NbVO₄ [#65], (010) plane strained biaxially by -1% by PBE -> N(E) within ~0.2 eV of EF 0.553 states/eV per atom, DOS spin polarization near EF 81.62 %, largest local magnetic moment (spin contribution) 1.448 μB
MoSSe, freestanding sheet, uniaxially strained in-plane by -0.8%, normal to a shortest lattice vector by GFN1-xTB (tight binding) -> orientationally averaged effective hole mass (harmonic average) 1.490 m_0, E_strain 0.490 meV/atom, 2D uniaxial stress σ (positive in tension) -0.632 N/m
BaBi2Pb [P4/mmm] by r2SCAN+rVV10 -> E_form -0.55 eV per atom
Zr4C3N [Pm-3m] by LDA -> calculated band gap 0.00 eV
BaVO3 [Pm-3m] by PBEsol -> calculated band gap 0.00 eV
WNb₆C₂N₅ [#156], (0001) plane strained biaxially by +1.5% by MACE-MPA-0 (machine-learned potential) -> E_strain 8.765 meV/atom, avg. in-plane stress (+ = tension) 8.279 GPa
ZnSiCS [#156] by GW (G0W0 from PBE) -> calculated minimum direct energy gap 3.307 eV
B2 AlSc, +4.5% biaxial strain in (111), no Poisson relaxation by PET-OMAD-S (machine-learned potential) -> E_strain 43.19 meV/atom, avg. in-plane stress (+ = tension) 7.397 GPa